| Crystal | System | Theory | Remark | Result |
|---|---|---|---|---|
| O–O bond cleavage (O₂* → 2 O*) on Ir(211) at a Cp precoverage of 1.6 per nm² | supercell area of 1.82 nm² | rev-vdW-DF2 | this method missed its lab check on clean surfaces' barriers | reaction barrier measured from the adsorbed reactant 0.01 eV; reverse activation barrier from the separately adsorbed products 2.62 eV |
| the reaction Mo((CH3)3CN)2(N(CH3)2)2* → Mo((CH3)3CN)(N(CH3)2)2* + (CH3)3CN* on Mo(110) precovered with 4.6 CO per nm² | 1.75 nm² cell | RPBE//rev-vdW-DF2 | - | reaction barrier measured from the adsorbed reactant 0.68 eV; ΔEa,app (covered − clean), with gas-phase reference states 0.76 eV |
| reaction Ru(C6H6)(chd)* → Ru(chd)* + C6H6* on Al-terminated RuAl(100) precovered with 4.3 C2H5 per nm² | 1.61 nm² cell, chd: 1,3-cyclohexadiene | rev-vdW-DF2 | this method missed its lab check on clean surfaces' barriers; the barrier may be too high, as the path starts above the reactants' lowest state; the saddle has no imaginary mode on a rigid slab | reaction barrier measured from the adsorbed reactant 1.90 eV; ETS − E(gas-phase reactant) 1.38 eV |
| reaction HCl* → Cl* + H* on Si-terminated IrSi(011) (axes b < a < c) precovered with 12.7 F per nm² | supercell area of 1.57 nm² | r2SCAN+rVV10//rev-vdW-DF2 | the same calculation in rev-vdW-DF2 missed its lab check on clean surfaces' barriers; the surface itself rearranges; the layer rearranges into a lower form than its reference; the layer has a lower arrangement that the search missed; counts from the reactant's rearranged layer; the search may have missed a lower arrangement of the layer; may include a further rebuilding of the surface; the layer is metastable; only an estimate, as no saddle converged; the top lies below the separated reactants or products | reaction barrier measured from the adsorbed reactant -0.39 eV |
| the reaction RhCp(CO)* → Rh(CO)* + (Cp)* on Rh(100) | - | rev-vdW-DF2 | this method missed its lab check; a ligand is bound by another atom than usual; an adsorbate's ring lies on the surface, and has nearly left its metal | reaction barrier measured from the adsorbed reactant 0.58 eV |
| reaction SiBrCl* → SiBr* + Cl* on Si-terminated ZrSi₂(021) (axes c < a < b) | - | RPBE//rev-vdW-DF2 | the saddle is mainly another motion than the bond's breaking | reaction barrier measured from the adsorbed reactant 0.29 eV |
| reaction AlH3(N(CH3)3)* → AlH3* + N(CH3)3* on Al-terminated θ-CuAl2(001) precovered with 0.5 iPr-amd per nm² | 1.83 nm² cell, iPr-amd: N,N'-diisopropylacetamidinate | r2SCAN+rVV10//rev-vdW-DF2 | the same calculation in rev-vdW-DF2 missed its lab check on clean surfaces' barriers; only an estimate, as no saddle converged | reaction barrier measured from the adsorbed reactant 0.87 eV; ETS − E(gas-phase reactant) -0.99 eV |
| reaction Ni(CH2CHCH2)(Cp)* → Ni(cyclo[CCHCHCHCH])(CH2CHCH2)* + H* on Al/Ni-terminated NiAl(110) precovered with 5.3 CH3 per nm² | supercell area of 0.94 nm² | rev-vdW-DF2 | this method missed its lab check on clean surfaces' barriers | reaction barrier measured from the adsorbed reactant 0.98 eV; ETS − E(gas-phase reactant) 0.31 eV; ΔEa,app (covered − clean), with gas-phase reference states 0.13 eV |